First-principles data

Calculations on the (0001) surface of Sc2Co3Ga (space group P63/mmc) with DFT (r2SCAN) yield a surface energy γ of 1.75 J m⁻².
With DFT (r2SCAN), we obtain for the (001) surface of Zr3Ga2Ge3Te (space group Pmmn) a surface energy γ of 0.17 J m⁻².
With DFT (r2SCAN), we obtain for the (021) surface of Sc3Ti2Ge3 (space group Cmcm) a surface energy γ of 1.43 J m⁻².
With DFT (r2SCAN), we obtain for the (1-21) surface of MnPdAu (space group P1) a surface energy γ of 1.24 J m⁻².
Calculations on RhNiPrAs2(100) (space group P4/nmm, #129) with DFT (r2SCAN) yield a surface energy γ of 1.05 J m⁻².
Calculations on MgLi2SiTe4(100) (space group I-4, #82) with r²SCAN+rVV10 yield a surface energy γ of 0.50 J m⁻².
With DFT (r2SCAN), we obtain for the (100) face of argutite (germanium dioxide) a surface energy γ of 1.19 J m⁻².
Calculations on Mn23B2C4(110) (space group Imm2, #44) with DFT (r2SCAN) yield a surface energy γ of 1.72 J m⁻².
With DFT (r2SCAN), we obtain for GaTa5Si3(021) (space group Pnma, #62) (remark: perhaps lowered by a distortion) a surface energy γ of 2.11 J m⁻².
Calculations on Ag2Y4Sb(310) (space group I-42d, #122) with r²SCAN+rVV10 yield a surface energy γ of 1.17 J m⁻².
Calculations on RuHfLa2O6(11-2) (space group P2_1/c, #14) with DFT (r2SCAN) yield a surface energy γ of 1.41 J m⁻².
With DFT (r2SCAN), we obtain for inverse perovskite SnLa3N(210) a surface energy γ of 0.96 J m⁻².
Calculations on RhNi2Ge3(131) (space group Cmmm, #65) (treated as non-magnetic) with DFT (r2SCAN) yield a surface energy γ of 1.33 J m⁻².
With DFT (r2SCAN), we obtain for the (331) surface of Rh2Th2O7 (space group Fd-3m) (remark: may be polar) a surface energy γ of 1.08 J m⁻².
Calculations on Al7Ti3(113) (space group P-4m2, #115) with DFT (r2SCAN) yield a surface energy γ of 1.74 J m⁻².
With DFT (r2SCAN), we obtain for ZnCu2SrSe3(011) (space group Pnma, #62) a surface energy γ of 0.43 J m⁻².
Calculations on the (110) surface of W35C36 (space group Cm) with DFT (r2SCAN) yield a surface energy γ of 3.41 J m⁻².
With DFT (r2SCAN), we obtain for NbBa2TlO6(01-15) (space group R-3, #148) a surface energy γ of 1.00 J m⁻².
With DFT (r2SCAN), we obtain for Nb9Cr3S16(0001) (space group P-3m1, #164) a surface energy γ of 0.82 J m⁻².
Calculations on the (001) surface of La3SiTe2 (space group I4/mmm) with r²SCAN+rVV10 yield a surface energy γ of 0.44 J m⁻².
With DFT (r2SCAN), we obtain for V2Cr2Tl3KF12(110) (space group P-4m2, #115) (remark: may be polar) a surface energy γ of 0.54 J m⁻².
With DFT (r2SCAN), we obtain for ReScN3(023) (space group Cmcm, #63) a surface energy γ of 1.14 J m⁻².
Calculations on CdCu2Rh2Mg3Sb4(110) (space group P-4m2, #115) with r²SCAN+rVV10 yield a surface energy γ of 1.23 J m⁻².
Calculations on Li5Si2(01-12) (space group R-3m, #166) with r²SCAN+rVV10 yield a surface energy γ of 0.88 J m⁻².